Computed values

gadolinium vanadium oxide (GdVO3) in No. 62 / r2SCAN+U / largest atomic moment 6.84 μB / magnetisation 1.01 T / lead of parallel spins over the best other order -21 meV per magnetic atom
Li2Sr2MnO4F3 in P-421m / r2SCAN+U / largest atomic moment 1.57 μB / magnetisation 0.00 T / lead of parallel spins over the best other order -1 meV per magnetic atom
VPSe3 in No. 148 / HSE06+D3 / largest atomic moment 2.40 μB / magnetisation 0.00 T / lead of parallel spins over the best other order -168 meV per magnetic atom
Th3PaO8 in Cmmm / r2SCAN meta-GGA / largest atomic moment 0.73 μB / magnetisation 0.00 T / lead of parallel spins over the best other order -17 meV per magnetic atom
cobalt vanadium oxide (Co3V2O8) in No. 12 / r2SCAN+U / largest atomic moment 2.60 μB / magnetisation 0.00 T / lead of parallel spins over the best other order -4 meV per magnetic atom
CuFe2S3Br in No. 8 / r2SCAN meta-GGA / largest atomic moment 3.38 μB / magnetisation 0.00 T / lead of parallel spins over the best other order -461 meV per magnetic atom
K3CoAs2 in C2/m / r2SCAN meta-GGA / largest atomic moment 2.12 μB / magnetisation 0.00 T / size of the spin polarisation at Fermi level 0.0 % / lead of parallel spins over the best other order -56 meV per magnetic atom
actinium cobalt oxide (AcCoO3) in No. 74 / r2SCAN+U / largest atomic moment 2.03 μB / magnetisation 0.39 T / size of the spin polarisation at Fermi level 100 % / lead of parallel spins over the best other order 45 meV per magnetic atom